Calculated properties

Rh(Si) in diamond cubic Si (in its lowest form at each charge) was studied in DFT (r2SCAN) (remark: the spin is unsure), where its lowest principal value of the elastic dipole (positive if it expands the crystal) (charge -1, Fermi level at the valence band top) equals -9.2 eV, its middle principal value of the elastic dipole (positive if it expands the crystal) (charge -1, Fermi level at the valence band top) equals -7.7 eV and its highest principal value of the elastic dipole (positive if it expands the crystal) (charge -1, Fermi level at the valence band top) equals 7.6 eV.
B on Ge's site next to interstitial F in diamond-cubic Ge (Fd-3m) (in its lowest form at each charge) was studied in DFT (r2SCAN), where its lowest principal value of the elastic dipole (positive if it expands the crystal) (charge 0) equals -5.4 eV, its middle principal value of the elastic dipole (positive if it expands the crystal) (charge 0) equals -5.4 eV and its highest principal value of the elastic dipole (positive if it expands the crystal) (charge 0) equals 7.8 eV.
Within DD-r2SCAN, Cu(Si) in N2OSi2 (Cmc2_1, #36) (in its lowest form at each charge) (remark: the supercell may bias an open shell's anisotropy; not checked against measurements) is found to have a lowest principal value of the elastic dipole (positive if it expands the crystal) (charge -1, Fermi level at the valence band top) of 3.8 eV, a middle principal value of the elastic dipole (positive if it expands the crystal) (charge -1, Fermi level at the valence band top) of 6.6 eV and a highest principal value of the elastic dipole (positive if it expands the crystal) (charge -1, Fermi level at the valence band top) of 13.9 eV.
Within hybrid DFT (HSE06), Co(i) in monoclinic HfO2 (P2_1/c, #14) (in its lowest form at each charge) (remark: the supercell may bias an open shell's anisotropy; not checked against measurements) is found to have a lowest principal value of the elastic dipole (positive if it expands the crystal) (charge +1, Fermi level at the valence band top) of 1.8 eV, a middle principal value of the elastic dipole (positive if it expands the crystal) (charge +1, Fermi level at the valence band top) of 8.2 eV and a highest principal value of the elastic dipole (positive if it expands the crystal) (charge +1, Fermi level at the valence band top) of 12.7 eV.
Within DFT-PBEsol, Pt(Co) in FeSi-type CoSi (remark: a doubtful electronic state; not checked against measurements) is found to have a lowest principal value of the elastic dipole (positive if it expands the crystal) of 9.9 eV, a middle principal value of the elastic dipole (positive if it expands the crystal) of 9.9 eV and a highest principal value of the elastic dipole (positive if it expands the crystal) of 12.0 eV.
Sn(i) in zinc-blende AsGa (in the lowest form on its migration path) was studied in hybrid DFT (HSE06) (remark: a rival form or path lies close; the same calculation in r2SCAN missed its lab check), where its lowest principal value of the elastic dipole (positive if it expands the crystal) (charge +2, Fermi level at the valence band top) equals 15.1 eV, its middle principal value of the elastic dipole (positive if it expands the crystal) (charge +2, Fermi level at the valence band top) equals 15.1 eV and its highest principal value of the elastic dipole (positive if it expands the crystal) (charge +2, Fermi level at the valence band top) equals 15.4 eV.
Within hybrid DFT (HSE06), Cd(Si) in 4H-CSi (in its lowest form at each charge) (remark: not checked against measurements) is found to have a lowest principal value of the elastic dipole (positive if it expands the crystal) (charge -1, Fermi level at the valence band top) of 9.7 eV, a middle principal value of the elastic dipole (positive if it expands the crystal) (charge -1, Fermi level at the valence band top) of 16.2 eV and a highest principal value of the elastic dipole (positive if it expands the crystal) (charge -1, Fermi level at the valence band top) of 20.9 eV.
Within DFT (r2SCAN), P on Si's site next to interstitial F in zinc-blende SiGe (F-43m) (an ordered alloy, in its lowest form at each charge) (remark: not checked against measurements) is found to have a lowest principal value of the elastic dipole (positive if it expands the crystal) (charge 0) of 0.7 eV, a middle principal value of the elastic dipole (positive if it expands the crystal) (charge 0) of 3.3 eV and a highest principal value of the elastic dipole (positive if it expands the crystal) (charge 0) of 3.9 eV.
Within hybrid DFT (HSE06), Ru(i) in zinc-blende InP (F-43m, #216) (in the lowest form on its migration path) (remark: a rival form or path lies close; the same calculation in r2SCAN missed its lab check) is found to have a lowest principal value of the elastic dipole (positive if it expands the crystal) (charge 0) of 2.8 eV, a middle principal value of the elastic dipole (positive if it expands the crystal) (charge 0) of 2.8 eV and a highest principal value of the elastic dipole (positive if it expands the crystal) (charge 0) of 9.7 eV.
Y on Si's site in alpha-quartz SiO2 (P3221) (in its lowest form at each charge) was studied in hybrid DFT (HSE06) (remark: not checked against measurements), where its lowest principal value of the elastic dipole (positive if it expands the crystal) (charge -1, Fermi level at the valence band top) equals -0.4 eV, its middle principal value of the elastic dipole (positive if it expands the crystal) (charge -1, Fermi level at the valence band top) equals 5.5 eV and its highest principal value of the elastic dipole (positive if it expands the crystal) (charge -1, Fermi level at the valence band top) equals 14.1 eV.
Within DFT (r2SCAN), Ru on Zr's site in monoclinic ZrO2 (P21/c) (in its lowest form at each charge) (remark: the supercell may bias an open shell's anisotropy; not checked against measurements) is found to have a lowest principal value of the elastic dipole (positive if it expands the crystal) (charge +1, Fermi level at the valence band top) of -12.9 eV, a middle principal value of the elastic dipole (positive if it expands the crystal) (charge +1, Fermi level at the valence band top) of -2.8 eV and a highest principal value of the elastic dipole (positive if it expands the crystal) (charge +1, Fermi level at the valence band top) of 3.4 eV.
C on O's site next to Cl on O's site in beta-Ga2O3 (C2/m) (in its lowest form at each charge) was studied in DFT (r2SCAN) (remark: not checked against measurements), where its lowest principal value of the elastic dipole (positive if it expands the crystal) (charge -1, Fermi level at the valence band top) equals 22.1 eV, its middle principal value of the elastic dipole (positive if it expands the crystal) (charge -1, Fermi level at the valence band top) equals 22.8 eV and its highest principal value of the elastic dipole (positive if it expands the crystal) (charge -1, Fermi level at the valence band top) equals 23.9 eV.